Q: What does r2SCAN+rVV10 give for a single In atom adsorbed on Al(100) (remark: this method missed its lab check on metal adatoms)?
A: The adsorption energy from the free atom (negative if bound) is -2.696 eV.

Q: What does r2SCAN+rVV10 give for the etch step (*Si)(*SiF)2SiF + Cl(g) → (*Si)(*SiF)SiClF + *SiF• (Cl• breaking the Si-Si chain bond) on (110)-oriented silicon in which every top surface atom carries one F atom (1.25 nm² supercell) (remark: this method missed its lab check on barriers; a barrierless path may exist; a lower path may exist; any barrier to the etchant's arrival is left out; other bonds change too; semilocal DFT tends to lower or remove radicals' barriers; the saddle covers only a later part of the step; the saddle may be that of another motion)?
A: The activation barrier (from the start of the path) is 1.32 eV.

Q: What does RPBE//rev-vdW-DF2 give for the reaction Al(CH3)2(Cp)* → Al(CH3)2* + (Cp)* on Al-terminated NiAl(100) (remark: no saddle was found on the path)?
A: The energy of the proposed path's top relative to the gas-phase reactant is -1.09 eV.

Q: What does r2SCAN+rVV10 give for CF<sub>2</sub> adsorbate on a clean RuO<sub>2</sub>(110) substrate (molecularly adsorbed at 0.85 per nm²) (remark: the slab's magnetism is unchecked; the slab's magnetism is probably much exaggerated)?
A: The deformation energy of the surface is 1.19 eV, the deformation energy of the adsorbate is 0.13 eV, the interaction energy of the deformed adsorbate and surface is -4.28 eV, the nonlocal dispersion term of the adsorption energy is -0.25 eV, the zero-point energy change on adsorption is 0.11 eV and the highest harmonic wavenumber of the adsorbate is 1079 cm-1.